DFT results

AlEt3 adsorbed on chlorinated monoclinic HfO2(-111), with 2.3 terminal Cl and 6.9 bridging Cl per nm² (coverage 0.76 per nm², intact) was studied in r2SCAN+rVV10, where its d_min(Al_ads-Cl_surf) equals 2.59 Å and its largest change in Al-C bond length on adsorption equals 0.023 Å.